DFT results

fluorinated monoclinic HfO2(-111) surface at a F coverage of 18.3 nm⁻², reaction Hf* + F* + H2O(g) → Hf(OH)* + HF(g) at a top Hf atom (originally bonded to 6 F; already out on the surface, 6.3 Å from its lattice site), in a rebuilt form of the surface, 1.31 nm² cell
functional: r²SCAN+rVV10
remark: not checked against measurements; the surface has many rebuilt forms, and lower ones may exist; the surface is metastable, as it has a lower form
reaction energy of the ligand's uptake: 0.27 eV